DFT results

At the DFT-PBEsol level, the (110) V6Si5 surface (Ibam, No. 72) shows a surface energy per unit area of 2.54 J m-2.
At the r2SCAN+rVV10 level, the (0001) tungsten sulfide selenide surface (P-3m1, No. 164) (remark: about 0.7 eV less on a face of like energy) shows a semilocal EA of 4.41 eV and an ionization potential (semilocal DFT) of 5.41 eV.
According to DFT (r2SCAN), Zr3Ni3Sb4 (I-43d, No. 220) has an enthalpy of formation of -0.71 eV per atom.
At the BEEF-vdW against the same mixture relaxed again level, Ba2BiNbO6 (R-3, No. 148) (compare: mixture) shows a BEEF-vdW energy relative to the mixture of competing phases of 20 meV atom⁻¹.
According to DFT (r2SCAN), a neutral magnesium-site vacancy in Mg2CdSe3 (Cc, No. 9) has a vacancy-induced change in total magnetic moment of 0.00 Bohr magnetons.
According to r2SCAN+rVV10, the (101) chalcopyrite copper indium disulfide surface has a surface energy per unit area of 0.68 J m-2.
At the DFT (r2SCAN) level, the (11-20) surface of Bi3InO6 (R-3) shows an ionization potential (IP) of 4.87 eV.
At the r2SCAN+rVV10 level, HfTiN2 (R-3m) shows an enthalpy of formation of -1.98 eV per atom.
At the DFT (r2SCAN) level, HoFeAl (Amm2, No. 38) shows an enthalpy of formation of -0.30 eV per atom.
According to DFT (r2SCAN), a dilute As dopant in NbGe (P213, No. 198) has an As solution enthalpy of -0.81 eV, a solution enthalpy ΔH_sol of As at the solid solubility limit of -0.07 eV and an As solute misfit volume ΔV of -0.8 Å^3.
According to r2SCAN+rVV10, a neutral sulfur-site vacancy in ordered MgTe0.8S0.2 (I-4m2, No. 119) has a vacancy-induced change in total magnetic moment of 0.00 Bohr magnetons.
According to DFT-PBEsol, the (11-21) Ti5Si3C surface (P63/mcm, No. 193) has a surface energy per unit area of 2.59 J m-2.
At the DFT (r2SCAN) level, Ca2Cu4GaSi3 (P4mm, No. 99) shows a calculated band-gap energy of 0.00 eV.
According to r2SCAN+D4, the (101) surface of AgTa2F12 (P-1) has a surface energy per unit area of 0.15 J m-2.
According to band alignment in G0W0 (on r2SCAN's bands), the (100) Na2AgSb surface (Cmcm, No. 63) (remark: about 0.6 eV less on a face of like energy) has a ΔEc relative to InP (G0W0, most stable surface) of 2.36 eV.
According to rev-vdW-DF2, 2H-niobium(IV) selenide has a D_calc of 6.28 g/cm³, an energy relative to the most stable decomposition products of 10 meV atom⁻¹ and a density of states at the Fermi level of 1.02 per eV per atom. In the lab, NbSe2 (P63/mmc) shows a density of 6.3 g/cm³ (2H).
At the DFT (r2SCAN) level, Li24AgNb7O32 (R3m, No. 160) shows a modulus of elasticity in shear of 64 GPa and an E of 158 GPa.
According to r2SCAN+D4, As8Te3 (R-3m, No. 166) has a net magnetization of 0.00 Bohr magnetons per atom.
According to DFT (r2SCAN), V2In (P4/nmm, No. 129) has a volume of 16.9 Å3/atom.
At the r2SCAN+rVV10 level, the (210) surface of ScRu2Sb (Fm-3m) shows a work function Φ of 3.85 eV.
According to DFT (r2SCAN), the (100) CrPd8 surface (I4/mmm, No. 139) has a work function Φ of 4.74 eV.
According to band alignment in G0W0 (on r2SCAN's bands), the (110) CaSn4Te5 surface (I4/mmm, No. 139) (remark: about 0.8 eV more on a face of like energy) has an E_vac − E_VBM at the G0W0 level of 4.46 eV and an electron affinity χ of the lowest-energy surface from G_0W_0 of 3.90 eV.
At the hybrid DFT (HSE06) level, Ba2SrIn2O6 (I4/mmm, No. 139) shows a minimum direct CB1–CB2 splitting near the CBM (HSE06, up to 5 eV) of 1.81 eV.
At the DFT (r2SCAN) level, a neutral nitrogen-site vacancy in TiNbN2 (Pmmn, No. 59) shows a vacancy-induced change in total magnetic moment of 0.00 Bohr magnetons.